formula	case	theory	remark	result
atomic N on the Al-terminated γ-TiAl(110) surface	indices of the four-atom cell, the most weakly bound atom of an adsorbed layer of 4.4 N atoms/nm² (3 per cell), with the others left on the surface, most stable site	rev-vdW-DF2	-	lowest of the three N normal-mode frequencies in a rigid host 435 1/cm; median of the three nitrogen vibration frequencies in the rigid-lattice approximation 558 1/cm; highest of the three N normal-mode frequencies in a rigid host 630 1/cm
the transition state for diffusion of N into the Si-terminated C49-TiSi2(021) surface	axes a < c < b, the most weakly bound atom of an adsorbed layer of 9.8 N atoms/nm² (8 per cell), with the others left on the surface, between its most stable site on the surface and that up to 2.37 Å deep	rev-vdW-DF2	the real surface would probably be partly covered by its own adatoms; the layer reconstructs the surface, and other reconstructions may be lower; the highest saddle may be that of a move along the surface; rough, as the saddle is mainly a motion of other atoms	ν$_{⊥}$(N) (lower of two modes perpendicular to the path, fixed host) 386 1/cm; higher of the two N vibrational frequencies perpendicular to the path (host atoms fixed) 559 1/cm